[DFT-PBEsol] cubic molybdenum (Mo) (space group Im3̄m, #229), Nb_Mo at the 1/2⟨111⟩ edge dislocation, Burgers vector b = 1/2⟨111⟩, ξ = ⟨112⟩, glide on (110), linear defect density of 1 per 7.7 Å: nearest-neighbor distance of Nb in the bulk = 2.73 Å, net charge on the niobium atom from Löwdin population analysis, in the bulk = 0.05 e
[a collision-limit estimate on r²SCAN-D4//PBE0-D3(BJ)] gas-phase reaction SiH3(iPr-amd) → SiH3 + iPr-amd, iPr-amd: N,N'-diisopropylacetamidinato (remark: not checked against measurements): log10(k∞,max/s⁻¹) at 200 °C = -18.7, log10(k∞,max/s⁻¹) at 300 °C = -12.0, log10(k∞,max/s⁻¹) at 400 °C = -7.3
[a mean-field microkinetic model on optB88-vdW//rev-vdW-DF2 (worse than guessing on published processes)] thermal ALD cycle Mo(C₆H₆)₂ → purge → SiCl₄ → purge → H₂ → purge for MoSi₂ on Si-terminated MoSi₂(112) of the tetragonal phase, doses: 10 Pa for 2 s then 100 Pa for 10 s then 100 Pa for 10 s, with 5 s purges (remark: this model missed its lab check; the model has no sink for the precursor's carbon, so any that stays limits growth; no growth of MoSi2, with solid MoC favoured; that may be false, as this functional puts deposition too far uphill): net per-cycle Mo growth at 400 °C = 0.075 atoms/nm², net per-cycle Si growth at 400 °C = 0.044 atoms/nm²
[ωB97M-V/SMD//B3LYP-D4] intermediate in the aqueous cleavage of the Ge-H bond of Ge(GeH3)2F-H (a cluster model of germanium) by F⁻, 3 further explicit waters, etchant at 1 mol/L, associative path; at this point: adduct: Wiberg bond order (WBO) of the germanium–hydrogen bond to the leaving group = 0.93, IAO net charge q(Ge) of the central atom = 0.64 e, IAO charge on the leaving H = -0.10 e
[DFT-r2SCAN] bulk SnO₂ (P42/mnm) in which Si substitutes for 6.25 mol% of the Sn (dopant density 1.7×10²¹ cm⁻³), periodic dopants in charge state q = 0, undoped lattice parameters from r2SCAN, w/o SOC (remark: not checked against measurements): scattering potential of the dopant for conduction electrons (product of cell volume and r.m.s. matrix element, wave vector change 0.82 Å⁻¹, 1.90 eV from the band edge) = 40 eV Å³
[RPBE//rev-vdW-DF2] CH₃CHCH adsorbed on the (131) surface of C54-phase TiSi₂ with mixed Si/Ti termination (lattice parameters a < b < c) (remark: the same calculation in rev-vdW-DF2 missed its lab check): formation energy relative to CH₄(g) and H₂(g) = 2.91 eV
[LDA on r²SCAN+rVV10 geometries] substitutional La atom occupying the Hf site at the (011) wall between head-to-tail 90° domains in polar orthorhombic HfO₂ (Pca21), defect on the (0.5, 0.5, 0) site of the non-polar parent cell, charge state -1, twinned by (a,c,b) so that b and c interchange, 74 Å² of domain-wall area per defect (remark: not checked against measurements; the two domains differ here, though by symmetry they shouldn't; the periodic cell distorts the wall's potential step; the wall slides freely from some places; uncorrected for its images' field, which can attract the wall): domain-wall binding energy of the defect (positive = bound) = 0.420 eV
[DFT-HSE06] monoclinic indium gallium zinc oxide (InGaZnO₄) (space group P2/m, #10), Se_O defect, Ga and Zn ordered in rows, charge +1, spin 1/2, on the O site with 2 Ga and 2 Zn at a mean 2.03 Å, about Cs symmetry, nucleus: In with 6 O at 2.13 to 2.25 Å, 4.65 Å from the atom with the most spin, mean of 2 alike (remark: this charge is never the stable one; the isotropic part lacks core polarization): A(¹¹⁵In) principal value (smallest in magnitude) = -16.5 MHz, intermediate-magnitude principal value of the ¹¹⁵In hyperfine tensor = -18.6 MHz, largest-magnitude principal value of the ¹¹⁵In hyperfine tensor = -18.8 MHz
[ωB97X-D3(BJ)] gaseous AlCl2(NSi2H6)⁺, doublet, cation of: dichloro(disilylamido)aluminium: zero-point energy correction = 1.625 eV
[PBEsol + Landauer transport] Ta on the Ru site at the Σ3 (112)[11̄0] symmetric tilt grain boundary of CsCl-type RuAl, 2.29 at/nm² of solute (remark: the same calculation in r2SCAN missed its lab check on pure metals' clean boundaries; the solute changed the boundary's structure; may not be converged): solute-induced increase in specific grain boundary resistance = 0.438 fΩ m², Sharvin-corrected specific resistance = 1.06 fΩ m², average electron reflection coefficient = 59.2 %, Landauer conductance divided by cross-sectional area = 0.5584 ×10¹⁵ S/m²
[r²SCAN+rVV10] SiH₄ on clean AlN(101̄0), coverage 1.08 per nm², reacted: split into SiH3 (on N) and H (on Al), 1 Si-H bond opened (remark: not checked against measurements; other products may be lower): adsorption energy with surface reaction, referenced to the gas-phase molecule (exothermic negative) = -2.58 eV
[DFT-PBEsol] tetragonal tungsten silicide (WSi₂) (space group I4/mmm, #139), C11b crystal, equal tensile stress in all directions: hydrostatic stress σh (tension positive) at 0.8% average linear strain = 5.25 GPa, hydrostatic stress σh (tension positive) at 2% average linear strain = 12.1 GPa, hydrostatic stress σh (tension positive) at 4% average linear strain = 21.0 GPa, hydrostatic stress σh (tension positive) at 6% average linear strain = 27.4 GPa, hydrostatic stress σh (tension positive) at 8% average linear strain = 31.7 GPa
[rev-vdW-DF2] cyclo[CH(CH₃)CH₂CH₂CH₂CH₂] on Si-terminated PtSi(011) (axes b < a < c): maximum C-C bond length within the adsorbate = 1.55 Å
[r²SCAN+rVV10] rock salt GaN with Zn on 8.33% of the cation sites and Si on 8.33% of the cation sites, stress-free, one quasi-random Ga40Zn4Si4N48 cell (remark: this method missed its lab check): energy relative to the wurtzite phase = 842.2 meV per formula unit
[RPBE//r²SCAN+rVV10] LaF3(0001), reaction La* + F* + Hdmae(g) → La(dmae)* + HF(g) (dmae = 2-dimethylaminoethoxide) at a top La atom (originally bonded to 9 F), 1.33 nm² cell (remark: not checked against measurements): energy change on ligand uptake = 0.79 eV
[r²SCAN on HSE06 geometries] 4H-SiC (space group P63mc), vacancy of C, 4H polytype, charge +1, spin 1/2, on the quasi-cubic site of C, about Cs symmetry, nucleus: C with 4 Si at 1.86 to 1.89 Å, 4.87 Å from the atom with the most spin, mean of 4 alike (remark: in a test radical the isotropic part was over 25% off the all-electron value): carbon-13 contact hyperfine coupling = 20.9 MHz, b(¹³C) (where A∥ = a + 2b) = 2.65 MHz
[RPBE] C (space group Fd-3m), in shear on (110) along [1-10], other stresses relaxed: shear stress (true) at 1.4% applied shear strain = 6.40 GPa, shear stress (true) at 3.5% applied shear strain = 16.0 GPa, shear stress (true) at 7% applied shear strain = 31.8 GPa, shear stress (true) at 10.5% applied shear strain = 47.2 GPa, shear stress (true) at 14% applied shear strain = 62.1 GPa, shear stress (true) at 17.5% applied shear strain = 76.4 GPa
[binary-encounter-Bethe (BEB) theory on Hartree-Fock orbitals with an ωB97M-V threshold] gaseous SiH(NH2), name: amidohydridosilicon (remark: not checked against measurements): electron-impact TICS at 10 eV = 0.326 Å², electron-impact TICS at 12 eV = 0.889 Å², electron-impact TICS at 15 eV = 1.89 Å², electron-impact TICS at 20 eV = 3.35 Å², electron-impact TICS at 30 eV = 5.29 Å², electron-impact TICS at 50 eV = 6.53 Å²
[r²SCAN+rVV10//rev-vdW-DF2] B2* dissociation to 2 B* on Ir(111) (remark: not checked against measurements): reaction energy with each species adsorbed separately = -0.21 eV
[r²SCAN+rVV10//rev-vdW-DF2] an adlayer of NO on Ru(10-15), 1.35 nm² cell: average E_ads at 0.7 adsorbates/nm², negative for exothermic adsorption = -3.38 eV, average E_ads at 3.0 adsorbates/nm², negative for exothermic adsorption = -3.16 eV, average E_ads at 4.4 adsorbates/nm², negative for exothermic adsorption = -3.08 eV, average E_ads at 5.9 adsorbates/nm², negative for exothermic adsorption = -3.01 eV, average E_ads at 7.4 adsorbates/nm², negative for exothermic adsorption = -2.90 eV, average E_ads at 8.9 adsorbates/nm², negative for exothermic adsorption = -2.84 eV
[a collision-limit estimate on ωB97M(2)//PBE0-D3(BJ)] gas-phase reaction La(tBu)Cl2 → LaCl2 + tBu (remark: not checked against measurements): log10(k∞,max/s⁻¹) at 200 °C = -8.3, log10(k∞,max/s⁻¹) at 300 °C = -3.5, log10(k∞,max/s⁻¹) at 400 °C = -0.1
[RPBE//rev-vdW-DF2] reaction Ni(Cp)* → Ni(cyclo[CCHCHCHCH])* + H* on Al/Ni-terminated NiAl(110) precovered with 1.8 Ni(Cp) per nm², slab cell with a surface area of 1.64 nm² (remark: the clean surface's cell may differ in width): change in transition-state energy from the clean surface, with both energies relative to the gas = 0.26 eV
[r²SCAN+rVV10] clean Si(001)-(2×1), reaction SiH4(g) → SiH3* + H* (dissociative adsorption; SiH3 goes to the Sb atom and H to the Si atom) at the two atoms of one dimer (bare Si and bare Sb), in-plane supercell area 2.36 nm² (remark: other bonds change too; the saddle covers only part of the step): zero-point correction to Ea from the adsorbed state = -0.05 eV, change in the transition-state energy on including ZPE, versus separated reactants = -0.03 eV
[LC-ωPBE-D3(BJ)/SMD//B3LYP-D4] aqueous oxidation of the Si-Si bond of Si(SiH3)(OH)2-SiH3 (a cluster model of silicon) by peracetic acid with HF, multi-step oxidation pathway, 3 extra explicit waters, 1 mol L⁻¹ pre-associated etchant (remark: this method missed its lab check; the change with temperature is unreliable): log10 k (Eyring, per bond, k in s⁻¹, 80 °C, 1 M preassociated etchant) = -2.5